r2SCAN meta-GGA gives InGaAl2O6 (space group R3) a bulk modulus of 223 GPa.

PET-MAD-S 1.6 (machine-learned potential) gives PtZnSn2 (space group P-3m1) a bulk modulus of 74 GPa.

PET-OMat-S (machine-learned potential) gives Ga2AlB2P5 (space group R3m) a bulk modulus of 99 GPa.

SevenNet-0 (machine-learned potential) predicts that ZrSiC2 (space group P63mc) has a bulk modulus of 183 GPa.